Simulation summary

Within r2SCAN meta-GGA, B5GeSi in C2 is found to have a formation enthalpy of 0.01 eV per atom. GaKSe4Zr in C2/m was studied in HSE06 hybrid DFT, where its formation enthalpy equals -1.17 eV per atom.